Simulation summary

A neutral missing Mg atom (site 1 of 4) in Mg₇CuO₈ (P4/mmm) (32-atom simulation cell, with respect to the elemental phases) was studied in r2SCAN (remark: doubtful: a missing or small moment may come from starting with too little spin, or none), where its formation energy E_f equals 5.8 eV.

A neutral missing Mn atom in HMnCl₃ (P1̄) (30-atom simulation cell, with respect to the elemental phases) was studied in r2SCAN+rVV10 (remark: not the ground state), where its formation energy E_f equals 4.1 eV.